DFT-r2SCAN run on RuPdO4, (010) slab, ~10 Å slab cut parallel to {110} of the tetragonal parent structure, with N occupying the outermost O sites finished: vacuum work function = 5.8 eV
DFT-PBEsol run on NiCu3 [I4/mmm], (100) surface plane, 3.6 Å thick layer finished: vacuum work function = 5.0 eV
DFT-HSE06 run on Ta3Si [I-4], (100) surface plane, 10.2 Å thick layer finished: vacuum work function = 4.1 eV
r2SCAN+SOC run on YTe2 [P4/nmm], (100) surface plane, 6.6 Å thick layer finished: vacuum work function = 4.9 eV
DFT-r2SCAN run on NbW2Mo3 [Cmmm], (010) surface, 4.7 Å film finished: vacuum work function = 3.8 eV
optB86b-vdW run on ScZrNi2 [Fm-3m], (110) surface plane, 4.5 Å thick layer finished: vacuum work function = 3.5 eV
rMS-RPBEl run on Ca3Mg4 [P63/m], (0001) surface plane, 5.4 Å thick layer finished: vacuum work function = 3.0 eV
DFT-r2SCAN run on Ba2GaSe [Cmcm], (001) surface plane, 9.0 Å thick layer finished: vacuum work function = 2.1 eV
r2SCAN+D3(BJ)-ATM run on Sc3Cu [Pnma], (001) surface plane, 9.0 Å thick layer finished: vacuum work function = 3.8 eV
DFT-r2SCAN run on Ni8N [Fm-3m], (111) surface, 8.2 Å film finished: vacuum work function = 5.1 eV
HISS run on TiIrCoGe [I-4m2], (100) surface plane, 5.8 Å thick layer (remark: doubtful) finished: vacuum work function = 4.2 eV
r2SCAN+rVV10 run on SrRhPdP2 [I-4m2], (100) surface, 6.2 Å film finished: vacuum work function = 3.7 eV
HISS run on W5As4 [I4/m], (110) surface plane, 6.8 Å thick layer finished: vacuum work function = 4.2 eV
vdW-DF-cx run on Ti5AlSb2 [I4/mcm], (101) surface plane, 6.9 Å thick layer finished: vacuum work function = 3.4 eV
WC run on Ti2CuAl [P21/m], (001) surface plane, 22.5 Å thick layer finished: vacuum work function = 4.2 eV
r2SCAN+SOC run on CaIrSn [P-62m], (10-10) surface plane, 18.6 Å thick layer finished: vacuum work function = 3.0 eV
DFT-PBEsol run on NbW2Mo8 [C2/m], (100) surface, 5.6 Å film finished: vacuum work function = 3.9 eV
DFT-PBEsol run on WPt2, (010) slab, roughly 8 Å in thickness, outermost Pt sites occupied by Pd finished: vacuum work function = 5.0 eV
DFT-PBEsol run on Y6CoCu5 [Immm], (001) surface, 7.2 Å film finished: vacuum work function = 3.3 eV
DFT-PBEsol run on NiYb, (010) film, about 10 Å thick, with Ag for the outermost Ni (remark: doubtful) finished: vacuum work function = 3.5 eV
DFT (LDA) run on Sc3NiCu2 [Cmmm], (010) surface plane, 6.7 Å thick layer finished: vacuum work function = 3.7 eV
DFT-HSE06 run on Li2PtAl [F-43m], (110) surface, 10.6 Å film finished: vacuum work function = 3.8 eV
DFT (LDA) run on Ti2NbIn [Fm-3m], (110) surface plane, 11.6 Å thick layer finished: vacuum work function = 4.2 eV
DFT-HSE06 run on CoPdAu2Sn4 [C2/m], (010) surface plane, 4.1 Å thick layer finished: vacuum work function = 4.6 eV